Computed values

| crystal | system | method | remark | infrared intensity (per cell, summed over both in-plane directions) [km/mol] |
|---|---|---|---|---|
| hydroxylated α-cristobalite SiO2(101) (single silanols, 4.9 OH/nm²) | band of the rock of CH3 bonded to Al (the lower in wavenumber of 2 such; 2 modes per cell) at the reacting site after the step Hf-O-H* + AlMe3 → Hf-O-AlMe2* + CH4 (earlier: HfCl4 binds at O-H and loses Cl as HCl, then H2O replaces the grafted group's Cl with OH, releasing HCl (three times)), computational cell 1.6 nm² in area | GGA-PBEsol | not checked against measurements; the product may have lower forms; rough, from few k-points | 140 |